Tc5CoIr2 (space group No. 38) / r2SCAN meta-GGA / maximum atomic magnetic moment μ_max 1.18 Bohr magnetons / magnetization 0.00 T / absolute spin polarisation at the Fermi level 0.00 % / E(lowest non-FM order) − E(FM) -29 meV per magnetic atom
Rb2ZnBeFeTe4 (space group No. 23) / HSE06 hybrid DFT / theoretical E_g 2.53 eV
(101) Pd2PtAl6 surface (space group No. 71) / PET-MAD, on structures that it relaxed and DFT didn't (remark: on (101), with the saddle 0.36 eV below the gas) / H2O dissociation barrier starting from the gas-phase molecule, with energies and relaxed structures from a machine-learned interatomic potential 0.00 eV
RbGaF3 (space group No. 129) / DD-r2SCANH with spin-orbit coupling / theoretical E_g 7.05 eV
Ba2ZnO2Te (space group No. 127) / HSE06 hybrid DFT / theoretical direct gap E_g^dir 2.10 eV / theoretical E_g (with SOC) 1.82 eV
Ca5Ag2Bi (space group No. 140), V_Bi^0 center / r2SCAN meta-GGA / change in net magnetic moment per vacancy -1.27 Bohr magnetons
Ca3WO6 (space group P21/c) / HSE06 (on a learned potential's structures, which DFT didn't relax again where its forces were small, with any size correction from that potential's own relaxations, and in HSE06's lattice) / HSE06 migration energy for vacancy-mediated O diffusion along the most favorable pathway 1.06 eV
Cs2Na2Bi2TeS3 (space group No. 7) / HSE06 hybrid DFT / theoretical E_g 2.02 eV